Computed values

compound	case	functional	remark	bond length W-H [Å]	shortest bond length W-W [Å]	longest bond length W-W [Å]	bond length W-C (to the adsorbate) [Å]
clean W(110)	surface W atom (bonded to H and 10 W, and to C of the adsorbate; level with the adsorbate-free surface's top heavy atom) beside reacted SiH(NMe2)3 (split into C6H18N3Si (on W) and H (on W)), adsorption density 0.88 nm⁻²	r2SCAN+rVV10	other products may be lower	1.90	2.71	3.16	2.59